First-principles data

HSE06 run on substitutional N on the O site in amorphous Ga-Zn-O (Ga:Zn = 1:5), original O-site coordination: 1 Ga + 2 Zn at 1.81, 1.86 and 1.92 Å, respectively (remark: a learned potential made the glass; not checked against measurements, and a related check on crystals missed; one site in one model; includes a lasting rearrangement of the glass) finished: (1+/1−) CTL above the VBM = 2.04 eV
ωB97M-V//ωB97X-D3(BJ) run on bond cleavage in gaseous OsOF⁻ yielding OsF⁻ and a neutral O atom (remark: not checked against measurements) finished: D(0 K) = 6.90 eV
PBE0-D3(BJ) on r²SCAN+rVV10 geometries run on porous carbon-doped oxide (SiCOH) with a methyl-to-silicon ratio of 2:3 (Si27C18O45H54 supercell), reaction Si-CH3 + HF → Si-F + CH4 of one molecule with one Si-CH3 bond, avg. over 3 typical bond sites (remark: barely checked against measurements; the glass is a bond-switching model; probably about 0.2 eV too low, to judge by coupled cluster on molecules) finished: ETS (vs. free gas + empty glass) = 1.60 eV, activation energy relative to the molecule's lowest-energy state next to the bond = 1.93 eV
r²SCAN run on monoclinic zirconium(IV) oxide, tungsten on the zirconium site, spin magnetic moments of 0 and 1 μB in charge states +2 and +1, respectively (remark: such barriers missed their lab check, and real ones can be far lower) finished: nonradiative electron capture barrier in the Marcus approximation, charge state +2 before capture = 0.29 eV